Simulation summary

Crystal; Space group; Case; Method; Density of states within about 0.2 eV of the Fermi level [states/eV per atom]; Mean Fermi velocity [10⁵ m/s]; Drude plasma energy (mean over directions) [eV]; Drude plasma energy (in the basal plane) [eV]; Resistivity times mean free path, ρλ (mean over directions) [10⁻¹⁶ Ω m²]; Resistivity times mean free path, ρλ (in the basal plane) [10⁻¹⁶ Ω m²]
TiPd2Cu; I4/mmm; on the lattice of HfPd2Cu; GGA-PBEsol; 0.510; 3.882; 3.966; 3.718; 13.83; 16.10